DFT results

a-In–Ga–Zn–O with cation ratio In:Ga:Zn = 1:1:2, O atom (bonded to 1 In and 2 Zn; 2.63 Å from the defect) at an O vacancy (charge +2; the missing O was bonded to 1 Ga and 3 Zn; nearest metals Zn at 2.1 Å, Zn at 2.3 Å, Ga at 2.9 Å, Zn at 2.9 Å and Zn at 3.4 Å); HSE06 on r2SCAN geometries (remark: such values missed their lab check; a learned potential made the glass); C_Q(¹⁷O): 3.80 MHz
amorphous indium zinc oxide with an atomic In:Zn ratio of 2:1, O atom (bonded to 1 In and 3 Zn; 3.42 Å from the defect) at an O vacancy holding one H (charge +1; as H on metal; the missing O was bonded to 3 In; nearest metals In at 1.7 Å, In at 2.0 Å, In at 3.3 Å, Zn at 3.5 Å and In at 3.6 Å); DFT (r2SCAN) (remark: such values missed their lab check; a learned potential made the glass; includes a lasting rearrangement of the glass); C_Q(¹⁷O): -2.63 MHz; quadrupole asymmetry parameter η: 0.49
a-In–Ga–Zn–O with cation ratio In:Ga:Zn = 3:2:1, O atom (bonded to 2 In, 1 Ga and 1 Zn; 3.70 Å from the defect) at interstitial H (charge +1; as a hydroxyl; nearest metals Ga at 2.4 Å, In at 2.6 Å, Ga at 2.7 Å, Ga at 2.7 Å and In at 3.2 Å); DFT (r2SCAN) (remark: such values missed their lab check; a learned potential made the glass; the sign means little, as η is near 1); C_Q(¹⁷O): -2.49 MHz; quadrupole asymmetry parameter η: 0.90
amorphous In2O3 (a-In2O3), O atom (bonded to 4 In; 3.10 Å from the defect) at interstitial H (charge -1; as a hydroxyl; nearest metals In at 2.4 Å, In at 2.6 Å, In at 2.6 Å, In at 2.9 Å and In at 2.9 Å); HSE06 on r2SCAN geometries (remark: such values missed their lab check; a learned potential made the glass; it may ionize in a larger cell; metals trap two of the electrons, and in HSE06 such forms are almost never as stable as charge +1; includes a lasting rearrangement of the glass; the sign means little, as η is near 1); C_Q(¹⁷O): 1.73 MHz
amorphous In-Zn oxide (In:Zn = 5:1), O atom (bonded to 4 In; 3.00 Å from the defect) at an O vacancy (charge +2; the missing O was bonded to 4 In; nearest metals In at 2.3 Å, In at 2.7 Å, In at 2.7 Å, In at 2.8 Å and In at 3.4 Å); LAK on r2SCAN geometries (remark: such values missed their lab check; a learned potential made the glass); C_Q(¹⁷O): 1.80 MHz
amorphous In-Ga oxide (In:Ga = 2:1), O atom (bonded to 2 In and 2 Ga at 1.87 to 2.33 Å), defect-free, quenched sample 4; r2SCAN with semicore states (remark: such values missed their lab check; a learned potential made the glass); C_Q(¹⁷O): -2.64 MHz
a-In–Ga–Zn–O with cation ratio In:Ga:Zn = 4:1:1, O atom (bonded to 2 In and 1 Ga; 3.84 Å from the defect) at an O vacancy with one H 3.6 Å away (charge -1; as H on metal; the missing O was bonded to 2 In, 1 Ga and 1 Zn; the metals nearest to the vacant site are Zn at 1.8 Å, In at 1.8 Å, Zn at 2.5 Å, In at 2.7 Å and In at 3.5 Å); DFT (r2SCAN) (remark: such values missed their lab check; a learned potential made the glass; it may ionize in a larger cell; metals trap two of the electrons, and in HSE06 such forms are almost never as stable as charge +1); C_Q(¹⁷O): 4.94 MHz; quadrupole asymmetry parameter η: 0.41
amorphous indium gallium oxide with an atomic In:Ga ratio of 1:2, O atom (bonded to 2 Ga at 1.81 to 1.86 Å), no defects, quench #8; LAK on r2SCAN geometries (remark: such values missed their lab check; a learned potential made the glass); C_Q(¹⁷O): 4.12 MHz
a-In–Ga–Zn–O with cation ratio In:Ga:Zn = 1:3:2, O atom (bonded to 2 Ga and 1 Zn; 3.92 Å from the defect) at interstitial H (charge -1; as H on metal; nearest metals Zn at 1.7 Å, Zn at 1.7 Å, Ga at 2.6 Å, Ga at 3.0 Å and Zn at 3.6 Å); DFT (r2SCAN) (remark: such values missed their lab check; a learned potential made the glass; usually not the lowest form at this charge); C_Q(¹⁷O): 5.48 MHz; quadrupole asymmetry parameter η: 0.74
a-In–Ga–Zn–O with cation ratio In:Ga:Zn = 10:1:1, O atom (bonded to 3 In and 1 Zn; 3.10 Å from the defect) at an O vacancy (charge +2; the missing O was bonded to 2 In and 1 Zn; nearest metals Zn at 1.9 Å, In at 2.2 Å, In at 2.3 Å, In at 3.2 Å and In at 3.5 Å); HSE06 on r2SCAN geometries (remark: such values missed their lab check; a learned potential made the glass); C_Q(¹⁷O): 2.87 MHz
amorphous indium gallium oxide with an atomic In:Ga ratio of 1:5, O atom (bonded to 3 Ga; 3.16 Å from the defect) at an O vacancy with one H 3.2 Å away (charge -1; as H on metal; the missing O was bonded to 3 Ga; the metals nearest to the vacant site are Ga at 1.6 Å, In at 1.8 Å, Ga at 2.1 Å, Ga at 3.1 Å and Ga at 3.4 Å); LAK on r2SCAN geometries (remark: such values missed their lab check; a learned potential made the glass; metals trap two of the electrons, and in HSE06 such forms are almost never as stable as charge +1); C_Q(¹⁷O): 4.82 MHz
amorphous indium zinc oxide with an atomic In:Zn ratio of 1:2, O atom (bonded to 1 In and 3 Zn; 3.04 Å from the defect) at an O vacancy (charge +2; the missing O was bonded to 1 In and 3 Zn; nearest metals Zn at 1.6 Å, Zn at 2.2 Å, Zn at 2.2 Å, In at 3.2 Å and In at 3.3 Å); LAK on r2SCAN geometries (remark: such values missed their lab check; a learned potential made the glass; includes a lasting rearrangement of the glass); C_Q(¹⁷O): -3.50 MHz